Calculated properties

* orthorhombic MgBe2Se3 [Imm2]: HSE06 calculated energy gap 3.5 eV
* GaAl4N5 [Cmc21], interstitial Na: r2SCAN, against HSE06's band edges EC − ED 0.38 eV, distance of the deepest charge transition level from the closer band edge 0.38 eV